Calculated properties

When (cyclopentadienyl)indium adsorbed on amorphous SiO2 with 4.1 OH per nm² (1.45 nm² cell) is calculated with HSE06-D3(BJ)//r2SCAN+rVV10 (remark: not checked against measurements; one patch of a glass that a learned potential made; the reference surface relaxed to a lower form; the slab has a lower form), the energy of molecular adsorption, with negative values meaning bound is -0.94 eV. When MoCl5/c-TaN(100), clean surface, distorted (coverage 0.65 × 10¹⁴ cm⁻², molecular state) is calculated with rev-vdW-DF2 (remark: the thin slab distorts; the surface is metastable, as it has a lower form), the shortest adsorbate–surface Mo–Ta distance is 2.75 angstrom. We ran DFT (r2SCAN) on a Si dangling bond (backed by two C and one N) near the interface of nitrided SiO2 on 4H-SiC(11-20) (0.6 Å into the 4H-SiC from interface 2, total charge 0, reaction: Si-H → H in one of that atom's back bonds) (remark: one path at one site in one model; the same calculation in HSE06 missed its lab check) and found that its Ea (forward) is 3.08 eV, its barrier height for the reverse reaction is 0.38 eV and its ΔE = E_final − E_initial is 2.70 eV. When a zero-bias MIM junction of FE Hf0.5Zr0.5O2(001) (Pca2_1) with W(110) on both sides (8 cation planes thick, ordered alloy, bcc W strained to fit the film, single domain, polarization counted from cubic fluorite, with Si in place of all the outermost cations at its top interface, polarized toward the top interface, at the interface that the polarization points toward) is calculated with r2SCAN+rVV10 (remark: not checked against measurements; the film reconstructed here), the interface distance d from the film's terminal cations to the electrode's first atomic layer is 2.37 angstrom, the corrugation of the electrode plane nearest the film is 0.32 angstrom, the net Bader charge on the half of the electrode adjacent to the interface is 4.20 e/nm², the average Bader charge of the film's outermost O atoms is -1.46 e and the greatest out-of-plane protrusion of the film's O atoms past its interfacial cation layer is 1.18 angstrom. When an additional Cl atom in a-Ta4N5 (averaged over supercells, no ZPE correction) is calculated with RPBE on rescaled r2SCAN geometries (remark: not checked against measurements; a most stable site has a host atom moved to another place, and a lower one may have been missed; the glass itself settled at a site, which makes this unsure; an unconverged hop may be higher; leaves out a cell with no converged saddle; for H in metallic glasses such barriers are mostly above the measured ones; a learned potential made the glass), the diffusion energy barrier is 3.26 eV. We ran HISS on one added water molecule (whole or as two hydroxyls) in amorphous In-Ga oxide (In:Ga = 3:1) (at a site beside a void where it rests at charge 0 as two hydroxyls, with O bonded to Ga at 2.17 Å, In at 2.21 Å, In at 2.29 Å, and O bonded to In at 2.16 Å, In at 2.19 Å, In at 2.35 Å) (remark: a learned potential made the glass; not checked against measurements, and a related check on crystals missed; one site in one model) and found that its energy of two hydroxyls relative to the intact molecule is -1.23 eV. When the intrinsic stacking fault on (111) in a random zinc-blende Zn0.5Cd0.5Se alloy (without segregation) is calculated with PBEsol on r2SCAN geometries (remark: the same calculation in r2SCAN missed its lab check), the stacking fault energy (SFE) is 8.3 mJ/m². We ran DFT-PBEsol on Pca21-phase HfO2 with Si on 6.25% of cation sites, the Si dopants taking adjacent cation planes normal to the polar phase's c axis in succession (fully relaxed Hf30Si2O64 supercell) (remark: not checked against measurements; uncertain, as one strain is very soft) and found that its Hill average of the bulk modulus, KH is 198 GPa and its modulus of rigidity (Hill average) is 91 GPa. We ran rev-vdW-DF2 on oxygen interstitial in the subsurface region of Pt(111) (2.1 oxygen atoms per nm², in the most stable of the sites lying up to 2.15 Å under the surface) and found that its z(O) − z(top atoms of clean surface) is -1.45 angstrom, its shortest O–Pt distance is 2.02 angstrom and its Bader effective charge of O is -0.67 e. When a surface Mo atom (bonded to 10 Mo, and to W of the adsorbate; level with the adsorbate-free surface's top heavy atom) beside the adsorbed product of the step WF5* → WF4* + F* (earlier: WF6 dissociates at its bond to F) on adsorbate-free Mo(110) (adsorbed at an areal density of 0.89/nm²) is calculated with r2SCAN+rVV10 (remark: the product may have lower forms), the d_min(Mo–Mo) is 2.64 angstrom, the longest Mo–Mo bond length is 3.20 angstrom and the interatomic distance of the Mo-W bond (substrate to adsorbate) is 2.49 angstrom. When the aqueous cleavage of the Si-Si bond of SiH3-SiH3 (a cluster model of silicon) by H2F3⁻ (3 further explicit waters, etchant at 1 mol/L, associative path) is calculated with ωB97M-V/C-PCM//B3LYP-D4 (remark: this method missed its lab check), the G(reactant complex) − G(separated reactants) at 25 °C is 32.4 kJ mol⁻¹, the Gibbs energy change at 25 °C on going from the separated reactants to transition state 1 (Si-F formation accompanied by 2 H transfers) is 80.9 kJ mol⁻¹, the Gibbs free energy of the intermediate (adduct) relative to the separated reactants at 25 °C is 71.4 kJ mol⁻¹, the second transition-state free energy at 25 °C for silicon–silicon bond cleavage with 2 hydrogen transfers, referenced to infinitely separated reactants is 98.6 kJ mol⁻¹ and the ΔG(separated reactants → product complex) at 25 °C is -70.4 kJ mol⁻¹. When a Zn atom (bonded to 5 O at 1.96 to 2.22 Å) in a-InGaZnO (In:Ga:Zn = 2:1:2) (no defects, quench #2) is calculated with DFT (r2SCAN) (remark: such values missed their lab check; a learned potential made the glass), the ⁶⁷Zn quadrupolar coupling constant C_Q is 14.5 MHz and the electric-field-gradient (EFG) asymmetry η is 0.48. We ran RPBE + dilute-defect thermodynamics with r2SCAN vibrations on Al on Re's site in Re2Al (space group I4/mmm) (remark: not checked against measurements) and found that its log10 of the equilibrium defect concentration per lattice site at 400 °C in the stoichiometric crystal is -9.5, its log₁₀ of the thermal-equilibrium defect concentration per lattice site at 400 °C for an 0.2 at.% Al excess is -2.7 and its log₁₀ of the thermal-equilibrium defect concentration per lattice site at 400 °C for an 0.2 at.% Re excess is -16.3. When P on Hf's site in monoclinic HfO2 (space group P21/c) (charge +1) is calculated with DFT (r2SCAN) (remark: such values missed their lab check), the initial-state O 1s core-level binding energy shift relative to the pristine crystal for an atom 1.5 Å from the defect center is 0.84 eV, the initial-state O 1s BE shift vs. the perfect crystal (avg. of 3 atoms, 1.6 Å from defect center) is 1.63 eV, the initial-state O 1s core-level binding energy shift relative to the pristine crystal for an atom 2.9 Å from the defect center is -0.49 eV, the initial-state O 1s core-level binding-energy shift relative to the perfect crystal (single atom 3.0 Å from the defect center, lower value of the 2 inequivalent sites at that distance) is -0.58 eV, the initial-state ΔEB(O 1s) w.r.t. perfect crystal (one atom at r = 3.0 Å from defect center, higher-valued of 2 site types at this r) is -0.50 eV and the initial-state O 1s core-level binding energy shift relative to the pristine crystal for an atom 3.2 Å from the defect center is 0.31 eV. We ran DFT-PBEsol on P on B's site in cubic BAs (space group F-43m) (neutral) (remark: rough, as its electronic state depends on the k-points; the force constants are rough) and found that its on-site spring constant k_min of phosphorus in the most compliant direction is 12.6 eV/Å², its on-site IFC of P (intermediate axis) is 12.6 eV/Å² and its P self-force constant along the stiffest principal axis is 14.0 eV/Å². We ran transition-state theory on HSE06-D3(BJ)//r2SCAN+rVV10 on the reaction O-MoCl4* + H2O → O-MoCl3(OH)* + HCl (co-reactant's ligand exchange; following O-H* + MoCl5 → O-MoCl4* + HCl; the grafted Mo is bonded to one O of the surface) on hydroxylated α-Al2O3(0001), with 15.3 bridging OH per nm² (1.37 nm² cell) (remark: r2SCAN+rVV10 missed its lab check on barriers; the products lie above the transition state) and found that its common logarithm of the barrier-crossing frequency per free site, in s⁻¹, from the gas at 1 Torr and 100 °C is -1.2, its common logarithm of the barrier-crossing frequency per free site, in s⁻¹, from the gas at 1 Torr and 200 °C is -0.5, its common logarithm of the barrier-crossing frequency per free site, in s⁻¹, from the gas at 1 Torr and 300 °C is -0.1, its common logarithm of the barrier-crossing frequency per free site, in s⁻¹, from the gas at 1 Torr and 400 °C is 0.2, its base-10 logarithm of the rate constant (s⁻¹) at 100 °C, with the adsorbed state as the initial state is 0.7 and its base-10 logarithm of the rate constant (s⁻¹) at 200 °C, with the adsorbed state as the initial state is 3.1. We ran r2SCAN + transition-state theory with r2SCAN vibrations on Al5W (space group No. 182) (0.2 at% Al above stoichiometry) (remark: this method missed its lab check on diffusion in compounds; a lower path may exist) and found that its Arrhenius activation energy of the basal-plane mass-transport diffusion coefficient of W (not the tracer coefficient) at 300 °C is 5.17 eV, its lg(D⊥c/(cm²/s)) of W, net-transport non-tracer diffusivity, T = 100 °C is -72.0, its lg(D⊥c/(cm²/s)) of W, net-transport non-tracer diffusivity, T = 300 °C is -47.6, its lg(D⊥c/(cm²/s)) of W, net-transport non-tracer diffusivity, T = 400 °C is -40.9, its basal-plane Arrhenius prefactor of the net-transport diffusivity of W, not tracer is 0.007 cm²/s and its activation volume of the non-tracer, net-transport diffusivity of W within the ab plane is 1.07 atomic volumes. We ran DFT-PBEsol on CaPdCd2 (space group Pnma) (r2SCAN structure, axes c < a < b) and found that its (ρ₀λ)_a, constant mean free path is 16.4 ×10⁻¹⁶ Ω m², its ρλ along the b axis at constant λ is 14.1 ×10⁻¹⁶ Ω m², its resistivity–mean free path product for transport along c, constant-λ approximation is 18.7 ×10⁻¹⁶ Ω m² and its ρ0λ from the directionally averaged conductivity in the constant-mean-free-path approximation is 16.2 ×10⁻¹⁶ Ω m². We ran r2SCAN on r2SCAN+rVV10 geometries on one Xe atom in amorphous Si46N32C26H28 (SiCN:H, [H] = 21 at.%) (guest in the most stable position of one cell, its centre 1.7 Å from the nearest atom of the empty glass, nearest guest–host pair Xe–H at 2.56 Å) (remark: not checked against measurements; the glass is a bond-switching model; bonds of the glass change; counted from a lower form of the glass) and found that its E(host + dissolved gas) − E(host) − E(free gas) is 0.22 eV. We ran DFT-PBEsol on the band of the Si-P stretch of PH2 bonded to Si (mixed with the motion of the slab's own bonds; one mode per cell) at the reacting site after the step PH3(g) → PH2* + H* (at two neighbouring top atoms (bare Si and bare Si)) on H/Si(111) (H-capped everywhere but the reacting site) (lateral cell size 1.2 nm²) (remark: not checked against measurements; the product may have lower forms) and found that its per-cell infrared absorption intensity for light polarized normal to the surface is 1.7 km/mol. We ran ωB97M-V//ωB97X-D3(BJ) on gaseous OAc (name: the neutral radical of the acetato ligand) and found that its ΔE_relax (cation, neutral geometry → rearranged cation geometry) is -3.64 eV and its anion relaxation energy (E_relaxed − E_neutral geometry) is -0.69 eV. We ran DFT-PBEsol on antipolar orthorhombic (Pbca) Hf0.5Zr0.5O2 with Gd on 6.25% of the cation sites and compensating vacancies on 1.56% of the O sites (clamped to the polar phase's (111) plane at +1% biaxial strain, in its own lowest orientation, one quasi-random Hf15Zr15Gd2O63 cell) (remark: not checked against measurements) and found that its relative energy with respect to the ferroelectric Pca2_1 film is -9.0 meV per formula unit. When an O atom (bonded to 2 Ga and 1 Zn; 3.35 Å from the defect) at an O vacancy holding one H (charge -1; as H on metal; the missing O was bonded to 1 In, 1 Ga and 2 Zn; nearest metals Zn at 1.9 Å, Zn at 1.9 Å, In at 2.5 Å, Ga at 2.9 Å and In at 3.4 Å) in a-InGaZnO (In:Ga:Zn = 1:1:2) is calculated with HSE06 on r2SCAN geometries (remark: such values missed their lab check; a learned potential made the glass; it may ionize in a larger cell; metals trap two of the electrons, and in HSE06 such forms are almost never as stable as charge +1; includes a lasting rearrangement of the glass), the nuclear quadrupole coupling constant C_Q of ¹⁷O is 5.86 MHz. When interstitial O solute at the asymmetric 52.2° Σ75 (3 -4 0)/(2 -11 10) boundary in fcc Rh (site no. 20 of 164 in order of increasing energy from a machine-learning potential, 0.92 solutes per nm²) is calculated with RPBE (remark: not checked against measurements; the solute changed the boundary's structure), the ΔE_seg (reference: solute at its most stable site in bulk Rh, negative = favourable) is -1.25 eV. We ran r2SCAN+rVV10 on a free-standing (110) film of 8 cation layers cut from monoclinic (P21/c) ZrO2 (at -3% biaxial strain, bare) (remark: not checked against measurements) and found that its average cation Bader charge in cation layer 1 from the surface (averaged over both surfaces) is 2.59 e, its average cation Bader charge in cation layer 2 from the surface (averaged over both surfaces) is 2.64 e, its average cation Bader charge in cation layer 3 from the surface (averaged over both surfaces) is 2.67 e and its average cation Bader charge in cation layer 4 from the surface (averaged over both surfaces) is 2.66 e. We ran rev-vdW-DF2 on CH2N/δ-Ni2Si(100) (Ni-terminated, axes b < a < c) and found that its shortest N-Si distance (adsorbate N, surface Si) is 1.80 angstrom, its shortest N-Ni distance (adsorbate N, surface Ni) is 1.89 angstrom, its adsorbate C–H bond length is 1.10 angstrom and its adsorbate C–N bond length is 1.28 angstrom. When an yttrium-on-lanthanum substitution in hexagonal La2O3 (global-minimum configuration found for each charge state) is calculated with DD-r2SCAN (remark: the supercell may bias an open shell's anisotropy; not checked against measurements), the minimum principal component of the elastic dipole tensor, charge state -1, Fermi level at the valence band maximum (positive for expansion) is -3.8 eV, the intermediate principal value of the force dipole tensor (elastic dipole, positive for dilation of the crystal) in the -1 charge state, EF at the valence band top is -2.1 eV and the most positive principal value of the elastic dipole tensor for charge state -1, Fermi level pinned at the VBM (positive for an expansive defect) is -1.8 eV. When an unsupported (100) nanosheet comprising 6 cationic layers of orthorhombic Pca21-Hf0.5Zr0.5O2 (-3% in-plane biaxial strain, no adsorbates, polar axis along [001], Hf and Zr on alternating planes) is calculated with HSE06 on r2SCAN+rVV10 geometries (remark: not checked against measurements), the specific surface energy (mean of both faces, relative to the equally strained crystal) is 1.48 J m⁻², the formation energy from unstrained monoclinic (P21/c) bulk is 522.2 meV per cation, the E_rel of the parent bulk at equal strain (ref. unstrained bulk m-phase, P21/c) is 151.7 meV per cation and the ΔE_vac (P+ surface minus P− surface) is -0.18 eV. We ran DFT (r2SCAN) on AlN (space group No. 186) (wurtzite, [2-1-10] tension at a fixed hydrostatic pressure of 4 GPa, other stress components relaxed, stress and strain relative to the hydrostatic state) and found that its d_min(Al–N) at peak stress (neighbor pairs of the unstrained lattice) is 1.89 angstrom and its length of the longest original Al–N bond at the stress maximum is 1.96 angstrom. We ran B2GP-PLYP-D3(BJ)//ωB97X-D3(BJ) on the gas-phase dissociative ionization e⁻ + TiCp2Cl2 → TiCpCl2 + Cp⁺ + 2 e⁻ (remark: not checked against measurements) and found that its thermochemical threshold at 0 K is 11.04 eV. When the reaction O-H* + HfCp2Cl2 → O-Hf(C5H5)2Cl* + HCl (HfCp2Cl2 = dichlorobis(cyclopentadienyl)hafnium) on β-phase Si3N4(0001) covered by 6.0 OH and 6.0 NH per nm² (lateral cell area: 1.50 nm²) is calculated with optB88-vdW//r2SCAN+rVV10 (remark: r2SCAN+rVV10 missed its lab check on barriers; the saddle may be that of another motion; the slab has a lower form), the transition-state energy relative to the adsorbed state is 0.79 eV and the ETS relative to the separated reactants is -0.10 eV. When the reaction EtOH → C2H5O* + H* (by C-H scission, with the H going to the surface's N; EtOH = ethanol) on TiN (100), bare (surface cell area 1.16 nm², p = 10 Pa) is calculated with transition-state theory on optB88-vdW//r2SCAN+rVV10 (remark: r2SCAN+rVV10 missed its lab check on sticking probabilities; the product can fall back, so it assumes a further step that takes 1 s; with estimated vibrations), the log10 of the net rate per site in s⁻¹ at 150 °C, for this reaction in the absence of competing ones is -16.0, the log10 of the net rate per site in s⁻¹ at 250 °C, for this reaction in the absence of competing ones is -15.3, the log10 of the net rate per site in s⁻¹ at 350 °C, for this reaction in the absence of competing ones is -14.9 and the log10 of the net rate per site in s⁻¹ at 450 °C, for this reaction in the absence of competing ones is -14.5.